1. Ba₃Cl₄O₂Sr [Cm]: DFT (PBE) volume per atom 29.3 Å³/atom
2. CCrNNb [R3m]: DFT (PBE) volume per atom 10.1 Å³/atom
3. As₃Co₃Ni₂Sr [Cmcm]: DFT (PBE) unit-cell parameter a 3.705 Å, cell length b 12.16 Å, c-axis lattice parameter 11.96 Å
4. CdI2-type PtSe₂: DFT (LDA) (remark: without LO-TO splitting) highest-frequency Γ mode without LO–TO splitting 221 1/cm
5. Ba5In4S7Te4 [Imm2], +1% biaxial strain in the (001) plane: MACE-MPA-0+D3(BJ) (machine-learned potential) energy difference ΔE with respect to the unstrained lattice 1.277 meV atom⁻¹, average of the two in-plane principal stresses (tension taken as positive) 0.638 GPa
6. Hg₂Si₂Sr [Imm2], +2.4% biaxial strain in the (001) plane, other dimensions held: DFT (PBE) mean NN distance 2.744 Å, shortest center-to-vertex distance in the Si coordination polyhedron 2.476 Å, maximum distance from Si to its first-shell neighbors 2.820 Å
7. YPt2InSb [P4/nmm]: DFT (PBEsol) DOS within ~0.2 eV of EF 0.611 states/eV per atom
8. MgSe₂Zn [Cmmm]: hybrid DFT (HSE06) calculated min. direct gap 2.822 eV
9. N₄Nb₃Ta [Pm-3m]: revPBE (remark: doubtful: it includes the strain energy of another functional's geometry) enthalpy of formation -0.81 eV atom⁻¹
10. HgS₂Zn [P-4m2]: Stillinger-Weber (force field) single-crystal elastic constant C44 19.68 GPa, Voigt-Reuss-Hill Poisson ratio ν_VRH 0.371, longitudinal wave velocity of the polycrystalline aggregate 4.163 km s⁻¹, polycrystalline shear wave velocity 1.884 km s⁻¹, Debye temperature ΘD from the average sound velocity 224.7 K
11. AlGa₂N₃ [P6₃mc]: DFT (PBE) enthalpy of formation -0.75 eV atom⁻¹
12. Al₃GaO₈Zn₂ [Cm], -1.5% biaxial strain in the (010) plane: PBE+D4 effective mass of electrons 0.33 m0